First-principles data

Crystal  System  Theory  Remark  Result
near-interfacial V_O defect with one N atom added, a-HfO2 on a-InGa3Zn2O8  d_int = 2.5 Å (in a-InGa3Zn2O8, from interface #1)  DFT-r2SCAN  one site in one model; includes a wider rearrangement of the stack; not checked against measurements  binding energy E_b referenced to an isolated N atom, positive for a bound state, with the defect charge unchanged at +1 3.60 eV; binding energy E_b referenced to an isolated N atom, positive for a bound state, with the defect charge unchanged at 0 3.83 eV
near-interfacial V_O defect with one N atom added, a-HfO2 on a-In2O3  d_int = 0.0 Å (in a-HfO2, from interface #1)  HISS  one site in one model; a lower structure may be missing; includes a wider rearrangement of the stack; not checked against measurements  binding energy E_b referenced to an isolated N atom, positive for a bound state, with the defect charge unchanged at +2 2.25 eV; N binding energy with E_F at the valence band edge of a-In2O3 (free-atom reference, positive = bound) 6.51 eV; energy required to remove the N atom to a free atom, with the Fermi level at midgap of amorphous In2O3 3.55 eV
oxygen vacancy after N addition in the near-interface region of Al2O3 (amorphous) on In2O3(001) (bixbyite)  d_int = 5.2 Å (in a-Al2O3, from interface #1)  DFT-HSE06  one site in one model; not checked against measurements  binding energy E_b referenced to an isolated N atom, positive for a bound state, with the defect charge unchanged at 0 6.51 eV
near-interfacial V_O defect with one N atom added, a-SiO2 on a-InGaZnO4  d_int = 0.7 Å (in a-InGaZnO4, from interface #2)  HISS  one site in one model; a lower structure may be missing; includes a wider rearrangement of the stack; its depth differs with its charge; not checked against measurements  N binding energy with E_F at the valence band edge of a-InGaZnO4 (free-atom reference, positive = bound) 2.49 eV
an O vacancy with added N near the interface of amorphous Al2O3 on amorphous InGaZnO4  5.1 Å into the amorphous Al2O3 from interface 2  DFT-HSE06  one site in one model; includes a wider rearrangement of the stack; not checked against measurements  binding energy E_b referenced to an isolated N atom, positive for a bound state, with the defect charge unchanged at +1 4.27 eV
O vacancy with added N near the interface of amorphous HfO2 on monolayer WSe2  d_int = 2.0 Å (in a-HfO2, from interface #1)  HISS  one site in one model; not checked against measurements  binding energy E_b referenced to an isolated N atom, positive for a bound state, with the defect charge unchanged at 0 6.23 eV
an O vacancy with added N near the interface of amorphous Al2O3 on amorphous InGa3Zn2O8  0.7 Å into the amorphous Al2O3 from interface 1  HISS  one site in one model; not checked against measurements  binding energy E_b referenced to an isolated N atom, positive for a bound state, with the defect charge unchanged at 0 6.35 eV
near-interfacial V_O defect with one N atom added, a-HfO2 on a-InGaZn4O7  d_int = 1.8 Å (in a-InGaZn4O7, from interface #1)  DFT-HSE06  one site in one model; a lower structure may be missing; not checked against measurements  dissociation energy for release of a free N atom, E_F = E_CBM of a-InGaZn4O7 2.90 eV
near-interfacial V_O defect with one N atom added, a-Al2O3 on a-SiO2  d_int = 1.2 Å (in a-Al2O3, from interface #1)  DFT-r2SCAN  one site in one model; includes a wider rearrangement of the stack; not checked against measurements  binding energy E_b referenced to an isolated N atom, positive for a bound state, with the defect charge unchanged at +1 4.65 eV
an O vacancy with added N near the interface of amorphous Al2O3 on amorphous In3GaZn2O8  0.4 Å into the amorphous Al2O3 from interface 2  DFT-r2SCAN  one site in one model; includes a wider rearrangement of the stack; not checked against measurements  binding energy E_b referenced to an isolated N atom, positive for a bound state, with the defect charge unchanged at +1 3.51 eV; binding energy E_b referenced to an isolated N atom, positive for a bound state, with the defect charge unchanged at 0 4.35 eV
an O vacancy with added N near the interface of amorphous Al2O3 on amorphous InGaZn4O7  0.2 Å into the amorphous Al2O3 from interface 1  DFT-HSE06  one site in one model; a nearby site is lower; a lower state of another sort isn't counted; not checked against measurements  binding energy E_b referenced to an isolated N atom, positive for a bound state, with the defect charge unchanged at +1 3.86 eV
O vacancy with added N near the interface of orthorhombic Hf0.5Zr0.5O2(100) on amorphous SiO2  0.7 Å from interface 1, on the orthorhombic Hf0.5Zr0.5O2 side  HISS  one site in one model; includes a wider rearrangement of the stack; not checked against measurements  binding energy E_b referenced to an isolated N atom, positive for a bound state, with the defect charge unchanged at +2 1.81 eV; binding energy E_b referenced to an isolated N atom, positive for a bound state, with the defect charge unchanged at +1 3.85 eV; binding energy (positive if bound) relative to a free N atom (Fermi level at mid-gap of orthorhombic Hf0.5Zr0.5O2) 2.03 eV
an O vacancy with added N near the interface of amorphous HfO2 on amorphous In3GaZn2O8  0.5 Å into the amorphous In3GaZn2O8 from interface 2  DFT-r2SCAN  one site in one model; the defect moves or rebonds away from this site; a lower structure may be missing; includes a wider rearrangement of the stack; not checked against measurements  binding energy E_b referenced to an isolated N atom, positive for a bound state, with the defect charge unchanged at +2 1.48 eV; N binding energy with E_F at the valence band edge of a-In3GaZn2O8 (free-atom reference, positive = bound) 1.77 eV
O vacancy with added N near the interface of monoclinic HfO2(001) on amorphous SiO2  0.2 Å from interface 1 in m-HfO2  DFT-HSE06  one site in one model; the defect moves or rebonds away from this site; includes a wider rearrangement of the stack; not checked against measurements  binding energy E_b referenced to an isolated N atom, positive for a bound state, with the defect charge unchanged at +2 1.38 eV